Calculated properties

ωB97M-V/SMD//B3LYP-D4 with no outer waters run on dication [Fe(NH3)(H2O)5]²⁺ in water, octahedral, quintet finished: Wiberg bond order from Fe to ammonia = 0.23, Wiberg bond order from Fe to water = 0.15